Simulation summary

At the WC level, a neutral V(Nb) center in tetragonal NbAlC in P4/nmm, No. 129 (48-atom supercell, referenced to the pure elements) (remark: doubtful: it includes the strain energy of another functional's geometry) shows an E_f of 3.67 eV. According to r²SCAN, a (11-20) film of GdCuO2 (roughly 7 angstroms thick, using the ordered phase's crystallographic axes, outermost gadolinium atoms replaced by gallium) has a net spin moment of 0.88 μ_B/atom. According to HSEsol, an Ag(Cu) center (site 1 of 3) in hexagonal Ru2Co3Cu5 in P-6m2, No. 187 (Ag doping level: 20%) has a DOS near E_F (about ±0.4 eV) of 0.409 states/eV per atom, a spin polarisation in the vicinity of the Fermi level of -26.64 %, a total spin moment m_s of the cell of 8.381 μB and a highest spin moment of any atom of 2.199 μB. At the WC level, antifluorite potassium polonide(111) (slab thickness = 4.8 Å) shows an IP of 3.37 eV. According to LDA, hexagonal Ti5Sn3 in P63/mcm, No. 193 has a DOS near E_F (about ±0.4 eV) of 0.970 states/eV per atom. According to HISS, orthorhombic Rb2PdF3Br(110) in Amm2, No. 38 (slab thickness = 3.6 Å) (remark: doubtful: the cells may differ in a second way, such as a distortion that only some of them made, so their differences needn't come from the stated change) has an IP of 6.96 eV. At the r²SCAN level, rhombohedral MnPdS2(11-20) in R-3m, No. 166 (slab thickness = 9.3 Å) shows a DOS near E_F (about ±0.2 eV) of 0.428 states/eV per atom, a spin polarisation in the vicinity of the Fermi level of 39.71 % and a highest spin moment of any atom of 3.872 μB. At the HSEsol level, Bi substituting for Se in 1T-VSe2 in P-3m1 (1 in 18) (remark: doubtful: the cells may differ in a second way, such as a distortion that only some of them made, so their differences needn't come from the stated change) shows a total spin moment m_s of the cell of 11.76 μB and a highest spin moment of any atom of 1.639 μB. According to GGA-PBEsol, the (0001) surface of Mn3Ge in P63/mmc (8.2 Å film) has a mean nearest-neighbour distance of 2.462 Å, a film thickness (nucleus to nucleus) of 6.502 Å and a shortest interatomic distance of 2.438 Å. At the HSE level, a neutral As-on-Hf antisite in YHfCoAs2 in P63mc (30-atom cell) shows a calculated HOMO-LUMO energy gap ΔE_HL of 0.000 eV. According to WC, Mg4Pd3 in R-3 (remark: doubtful) has a DOS near E_F (about ±0.4 eV) of 0.390 states/eV per atom. At the r2SCAN-L level, a Bi(Te) center (site 4 of 4) in orthorhombic NbMo2ReTe8 in Pmm2, No. 25 (sublattice concentration 1/32) (remark: doubtful: it includes the strain energy of another functional's geometry) shows a substitutional energy of 1.53 eV. At the r²SCAN level, an As(Ge) center (next to 2 Ge, 3 Mo, 3 Si and 2 W) in orthorhombic ordered W0.5Mo0.5Si0.5Ge1.5 in Amm2, No. 38 (sublattice concentration 1/18) shows a DOS near E_F (about ±0.4 eV) of 0.193 states/eV per atom. At the r²SCAN level, a neutral Pd vacancy (next to 12 Au) in Pd3Au7 in C2/m (30-atom cell) shows a DOS near E_F (about ±0.4 eV) of 0.351 states/eV per atom. At the TPSS level, a sheet of CdAt2 shows an E_vac − E_CBM of 3.73 eV. According to GGA-PBEsol, tetragonal AgGaTe2 (silver gallium telluride) in I-42d, No. 122 has a calculated largest spacing between adjacent energy levels near the Fermi level of 0.272 eV and a calculated HOMO-LUMO energy gap ΔE_HL of 0.272 eV. Experiment gives AgGaTe2 (I-42d) a band gap of 1.32 eV (chalcopyrite, 300 K). According to BEEF-vdW, a neutral Ir vacancy (site 2 of 3) in V2Ru3Ir3 in Pm (32-atom cell, from the pure elements) (remark: doubtful: it includes the strain energy of another functional's geometry) has an E_f of 2.88 eV. According to GGA-PBEsol, a Sb(Zn) center in orthorhombic ordered Cd0.75Zn0.25O in Pmn21, No. 31 (sublattice concentration 1/4) has a unit-cell parameter a of 7.147 Å, a length of lattice vector b of 6.174 Å, a cell parameter along the c axis of 5.511 Å, a ⟨d_NN⟩ (dopant site, 4-fold coordination) of 2.085 Å and a volume change per atom of 2.134 %. At the GGA-PBEsol level, LaZnAs2 in P4/nmm shows a C44 of 29.91 GPa, a Poisson's ratio from the Hill-averaged bulk and shear moduli of 0.313, a polycrystalline longitudinal elastic wave velocity v_l of 4.047 km/s, a transverse acoustic velocity v_T in polycrystalline form of 2.111 km/s and a Debye temperature (elastic) of 254.2 K. At the WC level, a neutral V(Te) center (site 2 of 2) in monoclinic Ge6S3SeTe2 in Pm, No. 6 (24-atom supercell, referenced to the pure elements) (remark: doubtful: it includes the strain energy of another functional's geometry) shows an E_f of 1.93 eV. According to r²SCAN, a N(C) center in hexagonal Zr2TiC in P-6m2, No. 187 (sublattice concentration 1/8) has a substitutional energy of -1.91 eV. At the HSE level, the (100) surface of Y2Au2Pb in P42/mnm (4.0 Å film) (remark: doubtful: it includes the strain energy of another functional's geometry) shows a surface energy of 1.07 J/m^2. At the GGA-PBEsol level, monoclinic ordered In0.25Al0.75P0.5As0.5(010) in Cm, No. 8 (slab thickness = 10.0 Å) shows an E_vac − E_CBM of 4.56 eV. At the r2SCAN+rVV10 level, Ni substituting for Co in CoSi4 in I4/mmm (1 in 5) shows a substitutional energy of 0.62 eV.